VTaC2 (space group P-6, no. 174) by DFT (LDA) (remark: doubtful: it includes the strain energy of another functional's geometry) -> formation energy from the elements -0.01 eV per atom